DFT results

When the reaction Si-O + H2 → Si-H + H-O of one molecule with one Si-O bond in fluorosilicate glass (SiOF) with 7% F (modelled as Si36F8O68) (at one 1.62 Å bond picked for a low transition state, with the attacked Si bonded to 1 F and 3 O, and the leaving O to 2 Si at an angle of 122° to the bond) is calculated with r2SCAN+rVV10 (remark: this method missed its lab check on reaction energies; the glass is a bond-switching model), the energy of reaction from the separated gas molecule and glass, negative when energetically favored is 1.13 eV.
When the aqueous cleavage of the Si-N bond of Si(NH2)2F-NH2 (a cluster model of silicon nitride) by H3PO4 (3 further explicit waters, etchant at 1 mol/L, associative path) is calculated with ωB97M-V/SMD//B3LYP-D4 (remark: this method missed its lab check; ωB97M-V's Si-N barriers are far below those from measured etch rates), the ΔG‡ at 25 °C (maximum rise in G from the reactants or any prior minimum) is 41.3 kJ mol⁻¹ and the log10 of the per-bond transition state theory rate in s⁻¹ at 25 °C in 1 M etchant is 5.6.
When the gas-phase ion-pair dissociation e⁻ + MnCl(CO) → Mn(CO)⁺ + Cl⁻ + e⁻ is calculated with CCSD(T)//ωB97X-D3(BJ) (remark: not checked against measurements; spin-contaminated), the thermodynamic threshold (T = 0 K) is 7.24 eV.
We ran RPBE//rev-vdW-DF2 on CH3CHOH adsorbed on the Cu(111) surface (remark: the same calculation in rev-vdW-DF2 missed its lab check) and found that its E_f [CH4(g)/H2O(g)/H2(g) reference] is 3.32 eV.
When dissociative electron capture by gaseous Ru(OH)2 to form the Ru(OH)⁻ anion and neutral OH is calculated with CCSD(T)//ωB97X-D3(BJ) (remark: not checked against measurements; a ground state's spin is unsure), the thermodynamic threshold (T = 0 K) is 2.90 eV.
When the gas-phase oxidative addition CoCp(CO) + HI → CoHCpI(CO) is calculated with ωB97M-V//ωB97X-D3(BJ) (remark: this method missed its lab check on transition metals' reaction enthalpies), the molar reaction enthalpy ΔrH at T = 298 K is -86.5 kJ mol⁻¹, the reaction free energy ΔG at 100 °C and 1 bar is -25.0 kJ mol⁻¹, the reaction free energy ΔG at 200 °C and 1 bar is -8.3 kJ mol⁻¹, the reaction free energy ΔG at 300 °C and 1 bar is 8.5 kJ mol⁻¹ and the reaction free energy ΔG at 400 °C and 1 bar is 25.1 kJ mol⁻¹.
When an O atom (bonded to 1 Ga and 2 Zn; 2.70 Å from the defect) at interstitial H (charge +1; as a hydroxyl; nearest metals Ga at 2.3 Å, Zn at 2.6 Å, Ga at 2.7 Å, Zn at 2.9 Å and Zn at 3.1 Å) in non-crystalline Ga-Zn oxide of metal composition Ga:Zn = 1:5 is calculated with r2SCAN meta-GGA (remark: not checked against measurements; a learned potential made the glass; without the cell's charged background, about 0.2 eV higher per unit of positive charge; with the core hole its sign may differ), the O 1s binding energy shift in the initial-state approximation, relative to the O mean in the pristine film is -0.55 eV and the initial-state O 1s core-level binding energy shift relative to the same atom in the defect-free structure is -0.03 eV.
When filled skutterudite LaOs4Sb12 (after r2SCAN structural relaxation) is calculated with LAK + Boltzmann transport with a constant relaxation time (remark: the same calculation in r2SCAN missed its lab check on Hall coefficients for a constant mean free path), the ordinary Hall effect (OHE) coefficient at 295 K (weak field, negative for electrons) is 27.4 ×10⁻¹⁰ m³/C.